formula & space group & case & method & remark & result & experiment \\
\hline
CaAl2ThO6 & R32, rhombohedral & - & r²SCAN & - & enthalpy of formation -3.57 eV/atom & - \\
Mg2Pt2SnO6(OH)4 & R-3, rhombohedral & - & r²SCAN & - & G 27 GPa; modulus of elasticity in tension 69 GPa & - \\
HfZn2Al & P4/mmm, tetragonal & - & r²SCAN & - & G 80 GPa; modulus of elasticity in tension 195 GPa & - \\
Be3(PO4)2 & C2/c & - & HSE06 & - & volume 9.7 A^3/atom & - \\
NiIrO4 & Cmmm, orthorhombic & - & r²SCAN & - & enthalpy of formation -0.96 eV/atom & - \\
Ti4Al2C3 & P-3m1 & (0001) surface, slab: large & BEEF-vdW, on RPBE's structures & - & BEEF-vdW hydrogen adsorption energy E_ads 0.01 eV; BEEF-vdW nitrogen adsorption energy E_ads -1.52 eV; E_ads(H) − E_ads(N) (BEEF-vdW) 1.53 eV & - \\
LaPdSe & P63/mmc & (10-12) surface & GGA-PBEsol & - & surface formation energy 0.77 J/m2 & - \\
Sc7O3N4 & R-3m & - & r²SCAN & - & G 148 GPa; modulus of elasticity in tension 356 GPa & - \\
Ra2MnO3(210) & Pnma, orthorhombic & - & r²SCAN & on (210), with the saddle 0.03 eV below the gas & activation barrier Ea for dissociative adsorption of H2(g) calculated with the r2SCAN functional 0 eV & - \\
YNi4P4(103) & P4/mmm, tetragonal & NSP calculation & r²SCAN & - & surface formation energy 1.01 J/m2 & - \\
KSbS2 & C2/c, monoclinic & - & HSE06 & - & enthalpy of formation -0.80 eV/atom & - \\
LiZn2AlO4 & Pmn21, orthorhombic & - & HSE06 & - & calculated direct band gap 4.50 eV & - \\
Na2MoTe4O12 & C2/c, monoclinic & - & r²SCAN & - & bulk modulus K 36 GPa & - \\
HgBeSe2 & I-42d, tetragonal & Li_{Be} & the study of a defect (r2SCAN, against HSE06's band edges) & - & dopant formation energy at mid-gap 0.18 eV & - \\
rocksalt vanadium monocarbide & Fm-3m, cubic & - & r²SCAN & - & ρ_calc 5.87 g/cm3; energy relative to the most stable decomposition products 72 meV per atom; cohesive energy of the solid 6.68 eV/atom; total density of states (TDOS) at EF 0.54 per eV per atom & density 5.71 g/cm³ (cubic, theoretical (fully dense)), cohesive energy 6.9 eV per atom (cubic, atomization energy from thermochemical data at 298 K) \\
Cs8PdI6(112) & P4/mmm, tetragonal & - & r2SCAN+rVV10 & - & surface formation energy 0.25 J/m2 & - \\